formula & system & method & remark & A$_{iso}$(⁶⁷Zn) [MHz] & ⁶⁷Zn hyperfine tensor eigenvalue closest to zero [MHz] & ⁶⁷Zn HFC tensor principal value of intermediate magnitude [MHz] & principal ⁶⁷Zn HFCC (largest in magnitude) [MHz] \\
\hline
amorphous InGaZnO$_{4}$ & Zn atom (neighbours O at 1.88, 1.99 and 2.02 Å; nearest metal Ga at 2.84 Å; 1.96 Å from the defect) at an O vacancy (charge +1; the missing O was bonded to 1 Ga and 3 Zn; nearest metals Ga at 1.6 Å, Zn at 2.0 Å, Zn at 2.7 Å, Zn at 2.8 Å and Ga at 3.6 Å) & HSE06 on r²SCAN geometries & not checked against measurements; a learned potential made the glass; the isotropic part lacks core polarization; this form is never the stable one in HSE06 & 46.4 & 37.1 & 40.9 & 61.1 \\